{"compound": "TiZn3O5", "space_group": "Pmn21", "method": "r2SCAN meta-GGA", "cell volume per atom [Å3/atom]": 11}
{"compound": "AlScSiO5", "space_group": "Pbca", "method": "r2SCAN meta-GGA", "cell volume per atom [Å3/atom]": 13}
{"compound": "CrFeBa2O5", "space_group": "Cm", "method": "r2SCAN+U", "cell volume per atom [Å3/atom]": 16}
{"compound": "Mn3NiLa4O12", "space_group": "P-1", "method": "r2SCAN+U", "cell volume per atom [Å3/atom]": 12}
{"compound": "MgSO2", "space_group": "P-1", "method": "r2SCAN+rVV10", "cell volume per atom [Å3/atom]": 13}
{"compound": "Bi4Pd3Rh2", "space_group": "P21/m", "method": "r2SCAN+rVV10", "cell volume per atom [Å3/atom]": 21}
{"compound": "MnCoYF7", "space_group": "P212121", "method": "r2SCAN+U", "cell volume per atom [Å3/atom]": 12}
{"compound": "RuOs2O6", "space_group": "Pbcn", "method": "r2SCAN meta-GGA", "cell volume per atom [Å3/atom]": 10}
{"compound": "IrAcBaLiO6", "space_group": "F-43m", "method": "r2SCAN meta-GGA", "cell volume per atom [Å3/atom]": 13}
{"compound": "Fe2O(AsO4)", "space_group": "C2/c", "method": "r2SCAN+U", "cell volume per atom [Å3/atom]": 12}
{"compound": "NbInO3", "space_group": "Pca21", "method": "r2SCAN+rVV10", "cell volume per atom [Å3/atom]": 14}
{"compound": "SrPtAs2O5", "space_group": "Pnma", "method": "r2SCAN meta-GGA", "cell volume per atom [Å3/atom]": 15}
{"compound": "Sc4YN5", "space_group": "C2/m", "method": "r2SCAN meta-GGA", "cell volume per atom [Å3/atom]": 12}
{"compound": "Ga2Ni3Ge", "space_group": "Imma", "method": "r2SCAN meta-GGA", "cell volume per atom [Å3/atom]": 14}
{"compound": "ZrTa2O7", "space_group": "P1", "method": "r2SCAN+rVV10", "cell volume per atom [Å3/atom]": 12}
{"compound": "InIr5", "space_group": "P2/m", "system": "NM calculation", "method": "r2SCAN meta-GGA", "cell volume per atom [Å3/atom]": 15}